Calculated properties

r²SCAN predicts that Cu5AlO4 [P-1] has a volume of 10.5 Å³ per atom.
r²SCAN gives GeIr2Pd [Immm] a volume of 14.6 Å³ per atom.
r²SCAN predicts that Ni5Pd4 [I4/mmm] has a volume of 12.7 Å³ per atom.
r2SCAN+D4 predicts that silver antimony selenide [R-3m] has a volume of 23.5 Å³ per atom.